Computed values

Crystal, Space group, System, experimental value, Functional, Result
chalcopyrite magnesium silicon arsenide, -, "-4.5% (100) biaxial strain, out-of-plane dimension fixed", -, r2SCAN0, onset of strong absorption (10 per μm) 3.906 eV; reflectance at 589 nm 23.68 %; refractive index at 589 nm 2.896; extinction coefficient at 589 nm 0.000; refractive index at 193 nm 2.636; extinction coefficient at 193 nm 2.746
Ag4C4N4Te3S, Pm, -, -, Hartree-Fock, onset of strong absorption (10 per μm) 8.933 eV; reflectance at 589 nm 6.879 %; refractive index at 589 nm 1.711; refractive index at 193 nm 1.880; extinction coefficient at 193 nm 0.000
antifluorite magnesium germanide, -, under uniaxial strain of -1% in the [001] direction, "unstrained Mg2Ge (Fm-3m): refractive index = 3.9 (at 550 nm, approximate value)", mTASK, onset of strong absorption (10 per μm) 3.194 eV; reflectance at 589 nm 28.86 %; refractive index at 589 nm 3.321; extinction coefficient at 589 nm 0.000; refractive index at 193 nm 0.999; extinction coefficient at 193 nm 2.602
ScYC3N6, Cm, -, -, HSE06, onset of strong absorption (10 per μm) 4.288 eV; reflectance at 589 nm 14.51 %; refractive index at 589 nm 2.231; extinction coefficient at 589 nm 0.000; refractive index at 193 nm 2.188; extinction coefficient at 193 nm 1.291